Computed values

According to DFT (r2SCAN), hexagonal Y-Ni-Sn compound YNi<sub>6</sub>Sn<sub>2</sub> (P6mm, no. 183) has a net magnetic moment of 0.08 μB per atom.
At the r2SCAN+U level, rhombohedral Sr<sub>5</sub>Y<sub>2</sub>Mn<sub>2</sub>O<sub>10</sub> (strontium yttrium manganese oxide) (R-3m, no. 166) shows a net magnetic moment of 0.00 μB per atom.
According to r2SCAN+rVV10, monoclinic Cs<sub>3</sub>MnS<sub>4</sub> (cesium manganese sulfide) (C2/c, no. 15) has a net magnetic moment of 0.00 μB per atom.
According to DFT (r2SCAN), tetragonal Sr<sub>5</sub>Fe<sub>2</sub>O<sub>9</sub> (strontium iron oxide) (I4/mmm, no. 139) (remark: the magnetic order is undecided) has a net magnetic moment of 0.49 μB per atom.
According to DFT (r2SCAN), monoclinic Cs<sub>2</sub>MnO<sub>3</sub> (cesium manganese oxide) (C2/m, no. 12) has a net magnetic moment of 0.00 μB per atom.
According to DFT (PBE), Y5Co4C8Cl2 (Amm2) has a net magnetic moment of 0.00 μB per atom.
According to DFT (r2SCAN), hexagonal Sc-Co-In compound Sc<sub>2</sub>Co<sub>3</sub>In (P6<sub>3</sub>/mmc, no. 194) has a net magnetic moment of 0.64 μB per atom.
At the hybrid DFT (HSE06) level, monoclinic Li<sub>4</sub>Cr<sub>3</sub>MoO<sub>8</sub> (lithium chromium molybdenum oxide) (C2, no. 5) shows a net magnetic moment of 0.00 μB per atom.
According to DFT (r2SCAN), tetragonal LiTmF<sub>4</sub> (lithium thulium fluoride) (P4/nbm, no. 125) (remark: 4f moments left out) has a net magnetic moment of 0.00 μB per atom.
According to DFT (r2SCAN), Na2NiFeO4 (P2/m) has a net magnetic moment of 0.38 μB per atom.
At the DFT (r2SCAN) level, tetragonal Zr-Fe-Al compound Zr<sub>5</sub>FeAl<sub>2</sub> (I4/mcm, no. 140) shows a net magnetic moment of 0.01 μB per atom.
According to r2SCAN+rVV10, AlP3O9 (Pnma) has a net magnetic moment of 0.00 μB per atom.
According to r2SCAN+U, orthorhombic FeOF (Imma, no. 74) has a net magnetic moment of 0.00 μB per atom.
At the DFT (PBE) level, rhombohedral Mg<sub>5</sub>Be<sub>2</sub>B<sub>12</sub> (magnesium beryllium boride) (R-3m, no. 166) shows a net magnetic moment of 0.00 μB per atom.
At the DFT (PBE) level, tetragonal Ti<sub>2</sub>MnSi<sub>2</sub> (titanium manganese silicide) (P4/mbm, no. 127) shows a net magnetic moment of 0.27 μB per atom.
At the DFT (r2SCAN) level, CaGeN2 (I-42d) shows a net magnetic moment of 0.00 μB per atom.
At the DFT (r2SCAN) level, monoclinic Li<sub>2</sub>Ti<sub>6</sub>O<sub>13</sub> (lithium titanium oxide) (C2/m, no. 12) shows a net magnetic moment of 0.00 μB per atom.
At the r2SCAN+rVV10 level, Cs2CrI4 (P-1) shows a net magnetic moment of 0.00 μB per atom.
According to r2SCAN0, Cs2KYBr6 (Fm-3m) has a net magnetic moment of 0.00 μB per atom.
According to r2SCAN+rVV10, RbBeSb (C2/m) has a net magnetic moment of 0.00 μB per atom.
According to DFT (r2SCAN), cubic ordered Zr<sub>0.5</sub>Ti<sub>0.5</sub>Al<sub>2</sub> (F-43m, no. 216) has a net magnetic moment of 0.00 μB per atom.
According to r2SCAN+rVV10, tetragonal La-Au-Bi compound LaAuBi<sub>2</sub> (P4/nmm, no. 129) has a net magnetic moment of 0.00 μB per atom.
According to r2SCAN+rVV10, trigonal NaTlTeCl<sub>6</sub> (P312, no. 149) has a net magnetic moment of 0.00 μB per atom.
At the DFT (r2SCAN) level, half-Heusler LuNiBi shows a net magnetic moment of 0.00 μB per atom.